First-principles data

compound & symmetry & system & functional & remark & result \\
\hline
C & Fd-3m & F on C's site, charge 0, spin 3/2, about C3v symmetry, nucleus: C with 4 C at 1.48 to 1.56 Å, 1.48 Å from the atom with the most spin, mean of 6 alike & r2SCAN on HSE06 geometries & a state with opposed spins is lower; not HSE06's ground state & integrated spin magnetization in the atom's Voronoi volume -0.010 electrons \\
atomic hydrogen on Ni-terminated delta-Ni₂Si(100) (axes b < a < c) & - & periodic surface cell of 1.05 square nanometres & rev-vdW-DF2 & - & surface work function at 1.0 adsorbates/nm² 5.00 eV; layer-averaged Bader charge of the adsorbates at a surface density of 1.0 nm⁻² -0.22 e; surface work function at 3.8 adsorbates/nm² 5.20 eV; layer-averaged Bader charge of the adsorbates at a surface density of 3.8 nm⁻² -0.21 e; surface work function at 7.6 adsorbates/nm² 5.42 eV; layer-averaged Bader charge of the adsorbates at a surface density of 7.6 nm⁻² -0.32 e \\
Se-doped InAs (F-43m, 5.6×10²⁰ cm⁻³, 3.12% of As sites substituted) & - & non-SOC calculation, ordered array of charge-neutral dopants, undoped r2SCAN+rVV10 cell parameters & r2SCAN meta-GGA & not checked against measurements & v_doped/v_undoped (band velocity at the Fermi surface, supercell folding corrected) 0.99; retained spectral weight (unfolded band, Fermi surface) 95 %; Se-derived fraction of the band at the Fermi level E_F 1.7 %; wavefunction weight of the undoped band on the replaced atom at k_F 1.1 % \\
reaction GeCl₂⁺(g) → GeCl(g) + Cl⁺(g) & - & - & ωB97M-V//ωB97X-D3(BJ) & not checked against measurements & ΔE_diss(0 K) 6.92 eV \\
clean tungsten (110) surface & - & reaction AlMe3 → C3H8Al* + H* (by C-H scission; AlMe3 = trimethylaluminium) at a full inhibitor layer of acetic acid (bound by AcOH → C2H3O2* + ½ H2; 7.4 per nm²), less one molecule per cell,, in-plane cell area 1.48 nm², pressure of the gas 10 Pa & transition-state theory on optB88-vdW//r2SCAN+rVV10 & not checked against measurements; the inhibitors move aside, over an unknown barrier; with estimated vibrations & activation energy for reaction out of the adsorbed state from the Arrhenius equation at 250 °C 0.76 eV; common logarithm of the forward reaction rate coefficient (per second, from the adsorbed state) at 250 °C 5.8; log k_b (base 10, backward reaction, s⁻¹) at 250 °C 6.8; log10 of the reaction probability per surface collision at 250 °C -11.9 \\
a-Si₃N₄ with 4.3 NH₂/nm² and 4.3 NH/nm² & - & reaction [C2H3O2]* + Mo(C6H6)2 → [C2H3O2]Mo(C6H6)* + C6H6 at a full inhibitor layer of acetic acid (bound by AcOH + NH2* → C2H3O2* + NH3; 4.3 per nm²), less one molecule per cell,, in-plane cell area 1.16 nm², pressure of the gas 10 Pa & transition-state theory on rev-vdW-DF2//r2SCAN+rVV10 & not checked against measurements; from a constrained structure, not a true saddle; its edge-sharing tetrahedra may be unusually reactive; one patch of a glass that a learned potential made; the slab has a lower form; the true top may be higher; with estimated vibrations & activation energy for reaction out of the adsorbed state from the Arrhenius equation at 250 °C 0.70 eV; common logarithm of the forward reaction rate coefficient (per second, from the adsorbed state) at 250 °C 5.5 \\
amorphous InGaZnO4 of low density (5.24 g/cm³) & - & Ga atom (bonded to 4 O at 1.80 to 1.90 Å), defect-free, quenched sample 1 & r2SCAN meta-GGA & such values missed their lab check; a learned potential made the glass; the sign means little, as η is near 1 & ⁷¹Ga quadrupolar coupling constant C_Q 19.8 MHz; quadrupolar asymmetry 1 \\
atomic C overlayer on the Al-Rh co-terminated (110) face of RhAl & - & periodic surface cell of 1.01 square nanometres & rev-vdW-DF2 & not checked against measurements; the surface itself rearranges; at best metastable in rev-vdW-DF2 & E_form per adsorbate (mean, 7.9 nm⁻², reference states CH₄(g), H₂(g)) 3.30 eV; E_form per adsorbate (mean, 10.9 nm⁻², reference states CH₄(g), H₂(g)) 3.46 eV; E_form per adsorbate (mean, 11.9 nm⁻², reference states CH₄(g), H₂(g)) 3.56 eV \\
outward migration of carbon at the Ni/Si-terminated (111) surface of NiSi & - & axes b < a < c, 1.3 C atoms/nm², from its most stable site up to 2.15 Å deep to that on the surface & rev-vdW-DF2 & not checked against measurements; a host atom moved far off its site; the saddle leads to a state with a displaced host atom & overall ΔE‡ (no ZPE correction) 0.72 eV; ZPE correction to E_a -0.02 eV; kinetic prefactor (300 °C) 5.8e+12 s⁻¹ \\
reaction Ta(N(CH3)2)3(NH3)* → Ta(N(CH3)2)3* + NH3* on N-terminated ε-TaN(10-11) & - & - & rev-vdW-DF2 & this method puts whole depositions too far uphill & reaction energy at infinite separation of the adsorbed species -1.02 eV \\
O⁻ production by DEA to gas-phase WO₂I₂ with WOI₂ as the neutral fragment & - & - & PBE0-D3(BJ)//ωB97X-D3(BJ) & not checked against measurements & thermodynamic threshold (T = 0 K) 5.46 eV \\
the gas-phase dissociative electron attachment e⁻ + C2F5Br → CF3CFBr⁻ + F & - & parent molecule: bromopentafluoroethane & B2GP-PLYP-D3(BJ)//ωB97X-D3(BJ) & not checked against measurements & thermodynamic threshold (T = 0 K) 2.72 eV \\
TiBr4 adsorbed on bare Cu(111) & - & coverage 1.14 per nm², intact & vdW-DF2 & - & closest bonding distance of adsorbate Ti to surface Cu 2.50 angstrom \\
monoclinic ZrO₂ & - & - & optB88-vdW//rev-vdW-DF2 & not checked against measurements & Gibbs energy of formation, harmonic approximation, 200 °C, O₂ pressure 1 bar, from solid Zr -3.404 eV per atom; Gibbs energy of formation, harmonic approximation, 300 °C, O₂ pressure 1 bar, from solid Zr -3.340 eV per atom; Gibbs energy of formation, harmonic approximation, 400 °C, O₂ pressure 1 bar, from solid Zr -3.276 eV per atom \\
reaction NH2* + NH* → NH3* + N* on N/Ti-terminated TiN(100) & - & - & optB88-vdW//rev-vdW-DF2 & not checked against measurements & reaction energy at infinite separation of the adsorbed species 0.91 eV \\
EtCp(ads) → cyclo[C(CHCH₃)CHCHCHCH](ads) + H(ads) on Ir(211) & - & - & optB88-vdW//rev-vdW-DF2 & the same calculation in rev-vdW-DF2 missed its lab check; the barrier may be too low, as DFT didn't follow the whole path & activation barrier relative to the adsorbed reactant 0.37 eV \\
gaseous Mo(CO)(NO)⁺ & - & cation of: carbonyl(nitrosyl)molybdenum & ωB97M-V//ωB97X-D3(BJ) & spin-contaminated & ground state multiplicity M 3 \\
ferroelectric LiNbO₃ & R3c, no. 161 & Ni_Li center & HSE06 hybrid DFT & may be too deep; less sure for a partly filled d or f shell; a charge may not be stable; the host's gap is unsure; a less sure level; this method missed its lab check & (0/-) thermodynamic transition level above the valence band edge 4.71 eV; (0/-) thermodynamic transition level below the conduction band edge 0.52 eV \\
gas-phase dissociative electron attachment e⁻ + PH2Me → PH2 + CH3⁻ & - & - & B2GP-PLYP-D3(BJ)//ωB97X-D3(BJ) & not checked against measurements & thermodynamic threshold (T = 0 K) 2.97 eV \\
single N-for-O substitution in an amorphous oxide with cation composition In:Ga:Zn = 1:3:2 & - & on a threefold-coordinated O site with Ga neighbors at 1.85, 1.87 and 1.89 Å in the pristine host & HISS & a learned potential made the glass; not checked against measurements, and a related check on crystals missed; one site in one model & (+/-) thermodynamic transition level below the conduction band edge 1.82 eV; (+/-) thermodynamic transition level above the valence band edge 1.86 eV \\
CH2C(O)CHC(CH)O adsorbed on Rh(111) precovered with 6.0 CO per nm² & - & 1.01 nm² cell & optB88-vdW//rev-vdW-DF2 & the same calculation in rev-vdW-DF2 missed its lab check on clean surfaces & formation energy w.r.t. CH₄(g) + H₂O(g) + H₂(g) 5.76 eV; E_ads − E_ads(clean surface), positive if weaker 0.29 eV \\
one Ir atom on free-standing pristine monolayer 1T-PtSe2 & - & - & RPBE on r2SCAN+rVV10 geometries & not checked against measurements; may not be converged; a lower state that displaces an atom of the sheet isn't counted & out-of-plane migration barrier through the layer, starting at the deepest site 1.60 eV \\
a-Al₃O₃N & - & one He atom, guest in the most stable position of one cell, its centre 2.24 Å from the nearest atom of the empty glass, nearest guest–host pair He–O at 2.32 Å & rev-vdW-DF2 on r2SCAN+rVV10 geometries & not checked against measurements; a learned potential made the glass & incorporation energy E_inc (free-gas reference, negative means bound) 0.40 eV \\
vacancy-compensated Be-doped HfO₂ (monoclinic, P21/c) with 6.25% Be on cation sites and 3.12% vacancies on O sites & - & zero stress, one Hf₃₀Be₂O₆₂ special quasirandom structure (SQS) & DFT (PBEsol) & not checked against measurements & relative energy (polar Pca2_1 phase = 0) -64.3 meV per formula unit \\